Relaxed structures from a DFT study of S substituting for Ni at the coincidence interface of Si-terminated NiSi2(111) with O-terminated α-quartz SiO2(0001)

They can include metastable forms and reference structures, such as a clean host or a free molecule. Learned potentials proposed many of the starting structures, and made any amorphous part.

A periodic cell (Ni36O48SSi94), relaxed in r2SCAN with the first 33 atoms held:
179
Lattice="9.52 3.2978 0 -7.616 6.5957 0 -0.1953 -0.3357 27.5296" pbc="T T T"
Si -4.753 6.442 22.61
Si -0.022 7.899 22.603
Si -1.244 3.285 22.786
Si 3.394 4.51 22.949
O 3.27 1.289 23.214
O 0.032 6.485 23.381
O -1.68 4.636 23.582
O -0.311 2.35 23.738
O 7.643 2.522 23.679
O -5.038 5.407 23.823
O 2.839 5.8 23.769
O 3.867 3.497 24.172
Si -0.934 5.776 24.534
Si 3.783 1.877 24.675
Si 0.15 2.378 25.323
Si 2.154 5.787 25.291
Si 0.15 8.963 25.319
Si -5.512 5.615 25.396
Si 5.957 5.669 25.535
Ni -1.815 7.686 25.906
Ni 2.075 1.288 26.141
Ni 4.016 4.518 26.146
Ni 0.282 4.607 26.116
Ni 2.062 7.893 26.2
Ni -1.741 1.216 26.251
Ni -3.65 4.499 26.314
Si 5.871 3.309 26.742
Si 0.188 0.184 26.756
Si 2.116 3.443 26.841
Si -1.652 3.479 26.819
Si -3.659 6.703 26.821
Si 3.953 6.721 26.774
Si 0.157 6.785 26.802
Si -1.532 8.126 0.722
Si 4.212 4.809 0.841
Si 0.439 4.876 0.847
Si -1.495 1.573 0.924
Si 2.314 1.586 0.857
Si 2.308 8.173 0.894
Si -3.353 4.896 0.962
Ni 6.122 3.719 1.632
Ni 4.235 7.026 1.629
Ni 0.414 0.482 1.691
Ni -1.452 3.766 1.716
Ni 2.325 3.767 1.726
Ni -3.4 7.087 1.706
Ni 0.394 7.076 1.672
Si 0.435 2.663 2.443
Si 4.226 2.664 2.434
Si -5.303 5.949 2.388
Si 6.142 5.936 2.394
Si -1.483 5.978 2.419
Si 2.31 5.972 2.4
Si 0.412 9.261 2.399
Si 0.422 0.464 3.998
Si -1.462 3.764 4.011
Si 2.344 3.752 4.013
Si 6.13 3.752 3.952
Si 4.236 7.04 3.956
Si -3.381 7.056 3.993
Si 0.432 7.064 3.973
Ni -5.288 5.927 4.718
Ni 6.137 5.949 4.731
Ni -1.466 5.966 4.747
Ni 2.339 5.965 4.745
Ni 0.417 9.264 4.73
Ni 0.439 2.657 4.778
Ni 4.251 2.651 4.775
Si 2.346 1.51 5.508
Si -1.495 1.569 5.519
Si -3.376 4.851 5.502
Si 0.456 4.876 5.52
Si 4.24 4.86 5.511
Si -1.458 8.15 5.537
Si 2.329 8.155 5.504
Si 0.455 2.646 7.092
Si 4.263 2.598 7.096
Si -5.264 5.818 7.149
Si -1.407 5.974 7.078
Si 0.412 9.267 7.068
Si 2.455 6.014 7.162
Si 6.058 6.002 7.156
Ni 2.352 1.48 7.778
Ni -1.484 1.568 7.799
Ni 4.254 4.742 7.778
Ni -3.263 4.904 7.766
Ni 0.491 4.876 7.803
Ni 2.259 8.204 7.764
Ni -1.432 8.134 7.86
Si 2.356 3.705 8.516
Si -1.431 3.766 8.519
Si 0.431 0.444 8.574
Si 6.148 3.739 8.597
Si -3.337 7.037 8.609
Si 0.483 7.063 8.651
Ni 4.252 7.052 8.791
Si -1.447 1.485 10.133
Si 2.421 1.542 10.126
Si -3.452 4.779 10.115
Si 4.219 5.006 10.142
Si 2.53 8.103 10.13
Si 0.448 4.888 10.171
Si -1.389 8.162 10.288
Ni -1.45 3.727 10.74
Ni 2.322 3.746 10.734
Ni 0.508 0.446 10.827
Ni 6.088 3.78 10.849
Ni -3.296 7.012 10.871
Ni 0.58 7.099 10.921
Ni 4.316 7.098 11.356
Si 0.487 2.649 11.553
Si 4.178 2.651 11.63
Si 6.234 5.929 11.623
Si -5.219 6.05 11.629
Si -1.339 5.956 11.647
Si 2.385 5.844 11.688
Si 8.064 2.761 11.751
Si -1.373 3.014 13.008
Si 4.184 6.979 13.584
Si 8.041 4.07 13.785
S 2.987 5.183 13.759
Si 3.422 2.809 13.875
Si -1.107 5.158 13.889
O 3.171 8.041 14.305
O 1.943 2.785 14.598
O -4.112 3.356 14.631
O -0.218 0.307 14.708
O -2.17 6.077 14.707
O 6.739 4.27 14.79
O 0.23 4.975 14.832
O 4.374 1.946 14.866
Si 2.556 9.042 15.414
Si 1.117 3.819 15.584
Si 5.983 5.469 15.595
Si -2.415 7.374 15.645
O -1.006 8.007 16.088
O -5.704 6.372 16.191
O 0.097 2.862 16.401
O 4.765 4.734 16.36
O 1.59 8.283 16.464
O -2.529 2.944 16.588
O 2.122 4.564 16.614
O -3.225 6.823 16.923
Si 0.15 8.217 17.195
Si -1.148 3.126 17.408
Si 3.537 4.577 17.404
Si -4.671 6.303 17.423
O 7.426 2.976 18.02
O -0.972 4.613 17.998
O -4.579 4.81 18.046
O 3.666 3.162 18.172
O 0.219 6.966 18.194
O 3.605 5.823 18.417
O 2.451 0.76 18.536
O -1.161 2.078 18.617
Si -0.415 5.742 19.014
Si 4.298 7.093 19.141
Si 3.009 2.111 19.221
Si 7.863 3.971 19.224
O -1.702 6.264 19.826
O 1.708 2.761 19.904
O 3.154 7.877 19.937
O -0.394 0.065 19.991
O 0.782 5.205 19.97
O 4.185 1.705 20.245
O -4.08 3.261 20.159
O 6.615 4.219 20.233
Si 1.079 3.885 20.869
Si -2.504 7.149 20.9
Si 2.351 8.912 20.862
Si 5.905 5.359 21.151
O -0.372 3.499 21.445
O -3.475 6.086 21.671
O -6.117 6.473 21.741
O 1.291 8.023 21.691
O -1.423 7.95 21.8
O 4.612 4.779 21.934
O 2.127 4.033 22.081
O -2.603 2.571 22.295

A periodic cell (Ni36O48SSi94), relaxed in r2SCAN with the first 33 atoms held:
179
Lattice="9.52 3.2978 0 -7.616 6.5957 0 -0.1953 -0.3357 27.5296" pbc="T T T"
Si -4.753 6.442 22.61
Si -0.022 7.899 22.603
Si -1.244 3.285 22.786
Si 3.394 4.51 22.949
O 3.27 1.289 23.214
O 0.032 6.485 23.381
O -1.68 4.636 23.582
O -0.311 2.35 23.738
O 7.643 2.522 23.679
O -5.038 5.407 23.823
O 2.839 5.8 23.769
O 3.867 3.497 24.172
Si -0.934 5.776 24.534
Si 3.783 1.877 24.675
Si 0.15 2.378 25.323
Si 2.154 5.787 25.291
Si 0.15 8.963 25.319
Si -5.512 5.615 25.396
Si 5.957 5.669 25.535
Ni -1.815 7.686 25.906
Ni 2.075 1.288 26.141
Ni 4.016 4.518 26.146
Ni 0.282 4.607 26.116
Ni 2.062 7.893 26.2
Ni -1.741 1.216 26.251
Ni -3.65 4.499 26.314
Si 5.871 3.309 26.742
Si 0.188 0.184 26.756
Si 2.116 3.443 26.841
Si -1.652 3.479 26.819
Si -3.659 6.703 26.821
Si 3.953 6.721 26.774
Si 0.157 6.785 26.802
Si -1.539 8.143 0.719
Si 4.207 4.831 0.842
Si 0.433 4.899 0.845
Si -1.498 1.598 0.923
Si 2.31 1.604 0.856
Si 2.299 8.198 0.892
Si -3.363 4.917 0.961
Ni 6.118 3.743 1.63
Ni 4.223 7.052 1.633
Ni 0.411 0.508 1.695
Ni -1.458 3.795 1.712
Ni 2.317 3.79 1.722
Ni -3.406 7.107 1.706
Ni 0.381 7.105 1.669
Si 0.425 2.692 2.445
Si 4.218 2.689 2.423
Si -5.31 5.978 2.396
Si -1.492 6.004 2.427
Si 2.294 6 2.393
Si 6.135 5.966 2.385
Si 0.408 9.291 2.401
Si 6.121 3.794 3.946
Si 0.415 0.512 3.999
Si -1.473 3.81 4.005
Si 2.327 3.794 4.007
Si -3.389 7.096 3.993
Si 0.413 7.113 3.968
Si 4.217 7.086 3.956
Ni -5.294 5.979 4.737
Ni 2.305 6.011 4.733
Ni 6.127 5.997 4.715
Ni 0.411 9.316 4.736
Ni 0.421 2.708 4.788
Ni 4.237 2.693 4.76
Ni -1.474 6.009 4.763
Si -1.512 1.622 5.521
Si 2.328 1.571 5.511
Si -3.386 4.893 5.51
Si 0.438 4.92 5.549
Si 4.217 4.911 5.469
Si -1.472 8.204 5.525
Si 2.317 8.202 5.498
Si 0.427 2.709 7.103
Si 4.239 2.663 7.076
Si 8.024 2.733 7.066
Si -1.434 6.027 7.089
Si 2.399 6.05 7.135
Si 6.06 6.046 7.119
Si -5.284 5.9 7.154
Ni 4.224 4.817 7.72
Ni -1.503 1.63 7.808
Ni 2.33 1.573 7.79
Ni -3.293 4.942 7.783
Ni -1.452 8.213 7.841
Ni 2.253 8.238 7.764
Ni 0.454 4.918 7.85
Si 0.406 0.503 8.553
Si -1.463 3.814 8.578
Si 2.348 3.783 8.556
Si 6.116 3.822 8.569
Si -3.357 7.106 8.554
Si 0.443 7.122 8.632
Ni 4.225 7.106 8.805
Si 4.198 5.14 10.02
Si 2.381 1.632 10.146
Si -3.549 4.751 10.111
Si 2.532 8.135 10.103
Si -1.484 1.561 10.153
Si 0.397 4.971 10.217
Si -1.418 8.262 10.244
Ni 0.481 0.505 10.796
Ni -1.511 3.779 10.835
Ni 2.316 3.862 10.813
Ni 6.023 3.895 10.821
Ni -3.296 7.066 10.79
Ni 0.539 7.231 10.911
Si 4.191 2.655 11.546
Si -5.239 5.991 11.459
Si 0.465 2.68 11.618
Si 2.335 6.027 11.594
Si 8.001 2.865 11.722
Si -1.353 6.033 11.671
Si -3.332 2.699 11.768
Ni 4.159 4.97 12.418
Si -1.34 3.045 13.142
S -4.527 5.3 13.332
Si 3.783 3.086 13.836
Si 8.071 4.015 13.815
Si -0.924 5.26 13.912
Si 4.054 6.703 13.89
O 2.286 3.038 14.503
O -0.173 0.009 14.557
O 0.564 5.078 14.598
O 2.679 7.311 14.572
O 4.658 2.011 14.705
O 6.819 4.149 14.889
O -1.742 6.221 14.919
O 5.112 6.345 15.084
Si 2.112 8.577 15.425
Si 1.401 3.994 15.481
Si -2.599 7.357 15.681
Si 6.09 5.287 15.808
O 0.734 8.084 16.098
O -3.913 6.626 16.238
O 0.373 3.051 16.325
O 2.451 4.771 16.447
O -2.278 2.907 16.476
O -6.367 5.739 16.561
O 5.128 4.484 16.825
O -1.744 7.923 16.927
Si -0.923 3.176 17.312
Si -4.994 6.116 17.308
Si -0.22 8.19 17.388
Si 3.664 4.569 17.516
O -0.87 4.675 17.906
O 7.493 3.048 18.076
O -4.487 4.792 18.108
O 3.437 3.162 18.248
O 2.355 0.719 18.352
O 0.24 7.046 18.431
O -0.927 2.106 18.516
O 3.663 5.822 18.524
Si -0.319 5.672 19.061
Si 2.956 1.954 19.196
Si 7.911 4.111 19.216
Si 4.27 7.157 19.2
O 3.045 8.009 19.795
O 0.918 4.994 19.865
O 4.249 1.472 20.04
O -1.586 6.025 19.988
O 1.732 2.479 20.1
O 6.596 4.488 20.092
O -0.486 0.196 20.168
O -4.214 3.44 20.367
Si 1.116 3.742 20.884
Si -2.452 7.037 20.888
Si 2.307 8.956 20.863
Si 5.869 5.454 21.176
O -0.373 3.483 21.443
O -3.457 6.064 21.716
O -6.102 6.447 21.731
O 1.303 8.004 21.697
O -1.413 7.944 21.758
O 4.621 4.747 21.934
O 2.128 4.01 22.102
O -2.613 2.57 22.332

A periodic cell (Ni36O48SSi94), relaxed in r2SCAN with the first 33 atoms held:
179
Lattice="9.52 3.2978 0 -7.616 6.5957 0 -0.1953 -0.3357 27.5296" pbc="T T T"
Si -4.753 6.442 22.61
Si -0.022 7.899 22.603
Si -1.244 3.285 22.786
Si 3.394 4.51 22.949
O 3.27 1.289 23.214
O 0.032 6.485 23.381
O -1.68 4.636 23.582
O -0.311 2.35 23.738
O 7.643 2.522 23.679
O -5.038 5.407 23.823
O 2.839 5.8 23.769
O 3.867 3.497 24.172
Si -0.934 5.776 24.534
Si 3.783 1.877 24.675
Si 0.15 2.378 25.323
Si 2.154 5.787 25.291
Si 0.15 8.963 25.319
Si -5.512 5.615 25.396
Si 5.957 5.669 25.535
Ni -1.815 7.686 25.906
Ni 2.075 1.288 26.141
Ni 4.016 4.518 26.146
Ni 0.282 4.607 26.116
Ni 2.062 7.893 26.2
Ni -1.741 1.216 26.251
Ni -3.65 4.499 26.314
Si 5.871 3.309 26.742
Si 0.188 0.184 26.756
Si 2.116 3.443 26.841
Si -1.652 3.479 26.819
Si -3.659 6.703 26.821
Si 3.953 6.721 26.774
Si 0.157 6.785 26.802
Si -1.546 8.124 0.724
Si 4.199 4.806 0.844
Si 0.426 4.87 0.848
Si -1.508 1.565 0.926
Si 2.297 1.576 0.857
Si 2.289 8.17 0.894
Si -3.369 4.884 0.963
Ni 6.106 3.72 1.646
Ni 4.216 7.021 1.632
Ni 0.397 0.472 1.707
Ni -1.463 3.758 1.72
Ni 2.308 3.758 1.725
Ni -3.417 7.074 1.703
Ni 0.37 7.071 1.673
Si 4.208 2.651 2.433
Si -5.319 5.942 2.404
Si 6.125 5.94 2.406
Si -1.505 5.969 2.432
Si 2.287 5.966 2.396
Si 0.393 9.253 2.415
Si 0.418 2.653 2.454
Si 0.387 0.448 4.013
Si 2.315 3.736 4.013
Si -1.483 3.751 4.017
Si 6.101 3.751 3.966
Si -3.411 7.034 3.992
Si 4.2 7.034 3.959
Si 0.392 7.055 3.974
Ni -5.319 5.916 4.744
Ni 2.293 5.954 4.734
Ni 0.418 2.639 4.8
Ni 4.223 2.627 4.769
Ni -1.5 5.946 4.764
Ni 6.109 5.967 4.75
Ni 0.375 9.247 4.758
Si 2.322 1.497 5.539
Si -1.529 1.56 5.521
Si 4.204 4.848 5.472
Si 0.42 4.859 5.542
Si 2.293 8.136 5.513
Si -3.409 4.858 5.562
Si -1.502 8.125 5.564
Si 4.218 2.549 7.092
Si 0.41 2.614 7.114
Si -1.453 5.949 7.094
Si 2.391 5.981 7.148
Si 0.359 9.242 7.096
Si -5.325 5.799 7.164
Si 6.003 6.018 7.173
Ni 4.202 4.71 7.704
Ni 2.313 1.461 7.827
Ni -1.544 1.558 7.795
Ni 0.442 4.833 7.827
Ni 2.203 8.157 7.775
Ni -3.319 4.938 7.863
Ni -1.491 8.098 7.906
Si 0.37 0.416 8.543
Si -1.487 3.734 8.547
Si 2.321 3.697 8.544
Si 6.093 3.725 8.569
Si 0.431 7.023 8.662
Ni 4.196 6.979 8.791
Si -3.384 7.05 8.769
Si 4.183 4.965 10.003
Si -1.499 1.439 10.135
Si 2.41 1.478 10.184
Si -3.587 4.694 10.172
Si 0.398 4.832 10.184
Si 2.459 8.017 10.172
Si -1.539 8.029 10.338
Ni 0.474 0.394 10.773
Ni -1.566 3.68 10.783
Ni 2.291 3.728 10.781
Ni 6.052 3.697 10.812
Ni 0.506 7.05 10.94
Ni 4.2 6.975 11.409
Si -5.201 5.955 11.523
Si 4.15 2.43 11.596
Si 0.421 2.587 11.56
Si -1.421 5.889 11.605
Si 8.045 2.73 11.743
Si 2.251 5.828 11.788
Si 6.164 5.815 11.751
Ni 4.163 4.62 12.307
Si -1.363 3.038 13.067
S -4.495 6.16 13.518
Si 4.257 7.422 13.651
Si 8.026 4.057 13.794
Si 3.804 2.996 13.871
Si -0.907 5.25 13.852
O 0.614 5.026 14.446
O 2.817 7.634 14.426
O -0.213 0.204 14.638
O 2.34 2.984 14.62
O 5.22 6.569 14.674
O 4.749 2.012 14.767
O 6.773 4.284 14.85
O -1.614 6.228 14.92
Si 2.178 8.759 15.414
Si 1.367 3.984 15.455
Si 6.013 5.511 15.619
Si -2.484 7.344 15.702
O 0.869 8.125 16.11
O 0.253 3.087 16.237
O -3.748 6.571 16.312
O -2.392 3.081 16.422
O 2.278 4.824 16.502
O -6.282 5.889 16.542
O 4.944 4.784 16.58
O -1.625 7.929 16.927
Si -1.012 3.259 17.255
Si -4.914 6.171 17.333
Si -0.112 8.219 17.386
Si 3.588 4.685 17.454
O -0.863 4.738 17.887
O 7.535 3.079 18.072
O -4.496 4.821 18.133
O 3.547 3.245 18.179
O 2.455 0.805 18.337
O -1.014 2.177 18.45
O 0.326 7.077 18.436
O 3.603 5.883 18.526
Si -0.315 5.73 19.048
Si 3.023 2.068 19.156
Si 7.904 4.172 19.197
Si 4.233 7.201 19.214
O 3.026 8.091 19.785
O 0.884 5.061 19.91
O -1.608 6.117 19.927
O 1.76 2.589 20.01
O 4.27 1.591 20.066
O 6.577 4.525 20.068
O -0.479 0.297 20.167
O -4.27 3.458 20.389
Si 1.113 3.78 20.877
Si -2.465 7.094 20.874
Si 2.284 9.026 20.861
Si 5.852 5.472 21.172
O -0.366 3.469 21.442
O -3.477 6.096 21.67
O 1.277 8.052 21.669
O -6.122 6.479 21.757
O -1.423 7.95 21.784
O 4.623 4.743 21.938
O 2.125 4.008 22.105
O -2.618 2.586 22.32

A periodic cell (Ni37O48Si94), relaxed in r2SCAN with the first 33 atoms held:
179
Lattice="9.52 3.2978 0 -7.616 6.5957 0 -0.1953 -0.3357 27.5296" pbc="T T T"
Si -4.753 6.442 22.61
Si -0.022 7.899 22.603
Si -1.244 3.285 22.786
Si 3.394 4.51 22.949
O 3.27 1.289 23.214
O 0.032 6.485 23.381
O -1.68 4.636 23.582
O -0.311 2.35 23.738
O 7.643 2.522 23.679
O -5.038 5.407 23.823
O 2.839 5.8 23.769
O 3.867 3.497 24.172
Si -0.934 5.776 24.534
Si 3.783 1.877 24.675
Si 0.15 2.378 25.323
Si 2.154 5.787 25.291
Si 0.15 8.963 25.319
Si -5.512 5.615 25.396
Si 5.957 5.669 25.535
Ni -1.815 7.686 25.906
Ni 2.075 1.288 26.141
Ni 4.016 4.518 26.146
Ni 0.282 4.607 26.116
Ni 2.062 7.893 26.2
Ni -1.741 1.216 26.251
Ni -3.65 4.499 26.314
Si 5.871 3.309 26.742
Si 0.188 0.184 26.756
Si 2.116 3.443 26.841
Si -1.652 3.479 26.819
Si -3.659 6.703 26.821
Si 3.953 6.721 26.774
Si 0.157 6.785 26.802
Si -1.552 8.108 0.725
Si 4.192 4.788 0.844
Si 0.418 4.854 0.847
Si -1.517 1.545 0.924
Si 2.29 1.559 0.859
Si 2.284 8.15 0.895
Si -3.377 4.863 0.963
Ni 6.099 3.698 1.641
Ni 4.209 6.999 1.632
Ni 0.388 0.453 1.703
Ni -1.472 3.738 1.716
Ni 2.297 3.739 1.725
Ni -3.426 7.051 1.702
Ni 0.365 7.052 1.673
Si 4.198 2.63 2.423
Si -5.331 5.918 2.399
Si -1.512 5.947 2.428
Si 2.279 5.945 2.399
Si 6.118 5.914 2.402
Si 0.385 9.232 2.414
Si 0.407 2.631 2.451
Si 0.368 0.415 4.01
Si -1.502 3.714 4.014
Si 2.298 3.704 4.013
Si 6.089 3.712 3.96
Si -3.427 6.995 3.99
Si 0.38 7.019 3.977
Si 4.187 6.997 3.96
Ni 4.207 2.59 4.75
Ni -5.343 5.878 4.734
Ni 2.282 5.92 4.741
Ni 6.094 5.918 4.745
Ni 0.395 2.606 4.795
Ni -1.514 5.907 4.758
Ni 0.362 9.209 4.758
Si -1.545 1.517 5.528
Si 2.303 1.462 5.519
Si -3.43 4.813 5.536
Si 0.406 4.821 5.546
Si 4.187 4.803 5.473
Si 2.274 8.098 5.532
Si -1.521 8.085 5.553
Si 4.194 2.495 7.074
Si 0.383 2.57 7.11
Si -1.475 5.889 7.089
Si 0.337 9.188 7.099
Si -5.357 5.751 7.152
Si 2.375 5.935 7.16
Si 5.982 5.95 7.165
Ni 4.179 4.642 7.708
Ni 2.285 1.414 7.792
Ni -1.563 1.496 7.81
Ni 0.428 4.785 7.837
Ni -3.354 4.869 7.819
Ni 2.174 8.111 7.809
Ni -1.521 8.035 7.883
Si -1.512 3.685 8.529
Si 0.356 0.372 8.573
Si 2.295 3.637 8.562
Si 6.07 3.655 8.584
Si 0.397 6.974 8.694
Ni 4.161 6.905 8.772
Si -3.423 6.971 8.773
Si 4.162 4.933 10.001
Si 2.367 1.466 10.114
Si -3.63 4.612 10.11
Si -1.52 1.386 10.155
Si 0.378 4.779 10.2
Si 2.417 7.977 10.211
Si -1.547 8.01 10.271
Ni 0.475 0.352 10.818
Ni -1.602 3.643 10.752
Ni 6.035 3.633 10.832
Ni 2.282 3.658 10.805
Ni 0.43 6.981 10.989
Ni 4.198 6.994 11.413
Si 0.386 2.568 11.568
Si -1.676 5.888 11.564
Si -5.146 5.995 11.57
Si 4.134 2.191 11.717
Si 8.03 2.701 11.798
Si 2.267 5.811 11.787
Si 6.116 5.773 11.753
Ni 4.147 4.503 12.26
Ni -3.554 6.538 12.927
Si -1.405 3.106 13.03
Si -4.945 4.529 13.591
Si 7.995 4.152 13.803
Si -1.068 5.344 13.783
Si 3.632 3.21 13.961
O 3.166 8.124 14.415
O -2.036 6.475 14.522
O 2.107 3.241 14.565
O -4.156 3.485 14.605
O -0.222 0.43 14.694
O 0.292 5.246 14.711
O 6.733 4.384 14.855
O 4.436 2.223 14.988
Si 2.268 9.007 15.428
Si 1.164 4.129 15.539
Si 5.968 5.636 15.582
Si -2.634 7.47 15.676
O 0.99 8.195 16.013
O 0.146 3.116 16.295
O -3.802 6.603 16.342
O 4.769 4.939 16.412
O -2.491 3.118 16.53
O 2.127 4.89 16.6
O -6.365 6.157 16.692
O -1.52 7.868 16.739
Si -1.097 3.268 17.334
Si -0.037 8.214 17.262
Si 3.523 4.722 17.417
Si -4.934 6.228 17.417
O 7.513 3.046 18.015
O -0.926 4.731 17.991
O 3.586 3.238 18.067
O -4.564 4.799 18.086
O 0.377 7.05 18.296
O 2.582 0.792 18.514
O -1.072 2.152 18.489
O 3.609 5.836 18.57
Si -0.356 5.822 19.044
Si 3.043 2.181 19.176
Si 7.888 4.104 19.182
Si 4.26 7.163 19.218
O -1.672 6.363 19.802
O 1.727 2.782 19.884
O 3.078 8.031 19.858
O 0.79 5.224 20.021
O -0.449 0.229 20.094
O 6.583 4.413 20.103
O 4.238 1.819 20.202
O -4.172 3.414 20.324
Si 1.084 3.877 20.876
Si -2.507 7.222 20.876
Si 2.301 9.002 20.869
Si 5.878 5.428 21.162
O -0.373 3.479 21.439
O -3.497 6.149 21.614
O 1.269 8.048 21.664
O -6.137 6.491 21.773
O -1.436 7.979 21.823
O 4.615 4.763 21.932
O 2.125 4.014 22.094
O -2.604 2.562 22.313

A periodic cell (Ni36O48SSi94), relaxed in r2SCAN with the first 33 atoms held:
179
Lattice="9.52 3.2978 0 -7.616 6.5957 0 -0.1953 -0.3357 27.5296" pbc="T T T"
Si -4.753 6.442 22.61
Si -0.022 7.899 22.603
Si -1.244 3.285 22.786
Si 3.394 4.51 22.949
O 3.27 1.289 23.214
O 0.032 6.485 23.381
O -1.68 4.636 23.582
O -0.311 2.35 23.738
O 7.643 2.522 23.679
O -5.038 5.407 23.823
O 2.839 5.8 23.769
O 3.867 3.497 24.172
Si -0.934 5.776 24.534
Si 3.783 1.877 24.675
Si 0.15 2.378 25.323
Si 2.154 5.787 25.291
Si 0.15 8.963 25.319
Si -5.512 5.615 25.396
Si 5.957 5.669 25.535
Ni -1.815 7.686 25.906
Ni 2.075 1.288 26.141
Ni 4.016 4.518 26.146
Ni 0.282 4.607 26.116
Ni 2.062 7.893 26.2
Ni -1.741 1.216 26.251
Ni -3.65 4.499 26.314
Si 5.871 3.309 26.742
Si 0.188 0.184 26.756
Si 2.116 3.443 26.841
Si -1.652 3.479 26.819
Si -3.659 6.703 26.821
Si 3.953 6.721 26.774
Si 0.157 6.785 26.802
Si -1.556 8.126 0.722
Si 4.186 4.815 0.843
Si 0.413 4.878 0.845
Si -1.524 1.573 0.924
Si 2.29 1.586 0.857
Si 2.281 8.181 0.895
Si -3.383 4.894 0.963
Ni 6.089 3.72 1.632
Ni 4.202 7.034 1.635
Ni 0.386 0.49 1.699
Ni -1.479 3.766 1.712
Ni 2.293 3.769 1.72
Ni -3.432 7.084 1.709
Ni 0.363 7.08 1.662
Si 4.188 2.665 2.429
Si 6.11 5.942 2.39
Si -5.337 5.955 2.404
Si -1.515 5.979 2.418
Si 2.274 5.975 2.397
Si 0.381 9.264 2.394
Si 0.403 2.671 2.454
Si 6.079 3.757 3.949
Si 0.374 0.48 4.007
Si -1.513 3.769 4.007
Si 2.292 3.755 4.008
Si -3.432 7.056 3.997
Si 0.382 7.068 3.963
Si 4.182 7.053 3.962
Ni -1.513 5.967 4.741
Ni 2.28 5.965 4.735
Ni 6.082 5.959 4.725
Ni 0.37 9.267 4.718
Ni 0.387 2.677 4.803
Ni 4.193 2.653 4.766
Ni -5.348 5.942 4.75
Si 2.288 1.528 5.537
Si -1.552 1.571 5.505
Si -3.424 4.859 5.508
Si 4.182 4.864 5.492
Si 2.265 8.149 5.515
Si -1.516 8.153 5.519
Si 0.401 4.895 5.559
Si 0.348 9.265 7.048
Si 4.179 2.593 7.083
Si 0.378 2.675 7.115
Si -1.483 5.982 7.07
Si 2.386 5.993 7.143
Si 5.986 6.012 7.138
Si -5.346 5.827 7.173
Ni 4.195 4.727 7.749
Ni 2.267 1.521 7.83
Ni -1.561 1.583 7.776
Ni -3.337 4.917 7.777
Ni -1.515 8.147 7.823
Ni 2.174 8.167 7.784
Ni 0.413 4.916 7.869
Si -1.52 3.759 8.52
Si 0.342 0.436 8.55
Si 2.289 3.748 8.58
Si 6.082 3.733 8.584
Si -3.415 7.05 8.602
Ni 4.223 7.024 8.791
Si 0.381 7.094 8.803
Si -1.533 1.443 10.094
Si -3.565 4.71 10.149
Si 4.182 4.955 10.059
Si 2.513 8.01 10.073
Si 2.286 1.526 10.166
Si 0.304 4.885 10.188
Si -1.464 8.075 10.2
Ni -1.583 3.629 10.743
Ni 0.395 0.333 10.816
Ni 2.204 3.823 10.837
Ni 6.064 3.665 10.863
Ni -3.408 6.981 10.871
Ni 4.232 7.024 11.428
Si 0.369 2.573 11.548
Si -1.48 5.869 11.547
Si 4.087 2.586 11.566
Si 2.047 6.129 11.575
Si 6.167 5.818 11.746
Si -5.308 5.963 11.682
Si 8.021 2.792 11.876
Ni 3.976 4.811 12.45
S 0.66 7.384 12.804
Si -1.393 3.019 13.083
Si 4.105 6.664 13.71
Si -0.986 5.236 13.811
Si 3.687 3.11 13.877
Si 8.141 4.072 13.864
O -0.066 0.136 14.61
O 2.214 2.991 14.59
O 0.444 5.012 14.605
O 3.075 7.586 14.591
O 4.626 2.049 14.691
O -1.894 6.192 14.737
O 5.403 6.538 14.71
O 6.905 4.216 14.951
Si 2.243 8.693 15.444
Si 1.291 3.96 15.513
Si -2.61 7.354 15.597
Si 6.101 5.435 15.682
O 0.87 8.086 16.043
O -3.917 6.646 16.207
O 0.273 3.008 16.351
O -2.374 3.021 16.538
O 4.947 4.705 16.538
O 2.278 4.799 16.494
O -6.377 5.869 16.688
O -1.645 7.864 16.78
Si -4.947 6.182 17.347
Si -0.149 8.186 17.293
Si -0.995 3.2 17.357
Si 3.601 4.657 17.432
O 7.471 3.046 18.001
O -0.856 4.689 17.954
O -4.452 4.841 18.122
O 3.553 3.232 18.178
O 2.476 0.794 18.386
O 0.288 7.064 18.366
O -1.021 2.117 18.542
O 3.656 5.882 18.466
Si -0.322 5.745 19.06
Si 3.015 2.081 19.178
Si 7.896 4.062 19.189
Si 4.32 7.166 19.188
O 0.883 5.121 19.947
O -1.621 6.161 19.914
O 3.123 7.986 19.867
O 1.737 2.631 19.989
O -0.441 0.147 20.067
O 4.252 1.631 20.113
O 6.607 4.37 20.133
O -4.133 3.372 20.293
Si 1.106 3.812 20.883
Si -2.475 7.115 20.885
Si 2.324 8.954 20.864
Si 5.893 5.403 21.165
O -0.371 3.491 21.442
O -3.48 6.095 21.666
O 1.29 8.021 21.683
O -6.125 6.477 21.756
O -1.426 7.958 21.793
O 4.616 4.757 21.93
O 2.126 4.003 22.108
O -2.601 2.553 22.321
